crystal, system, method, remark, "binding energy of H relative to interstitial H at 4.9 Å into the amorphous InGa3Zn2O8, positive for bound, E_F at the a-InGa3Zn2O8 VBM [eV]", "binding energy (positive if bound) relative to interstitial H 4.9 Å into the amorphous InGa3Zn2O8, Fermi level at mid-gap of amorphous InGa3Zn2O8 [eV]", "hydrogen binding energy with respect to interstitial H 4.9 Å into amorphous InGa3Zn2O8 (positive = bound), Fermi level at the conduction-band minimum of amorphous InGa3Zn2O8 [eV]"
W on Ga's site with added H near the interface of amorphous HfO2 on amorphous InGa3Zn2O8, 5.8 Å into the amorphous InGa3Zn2O8 from interface 1, HSE06, one site in one model; includes a wider rearrangement of the stack; not checked against measurements, -0.39, -0.39, -0.19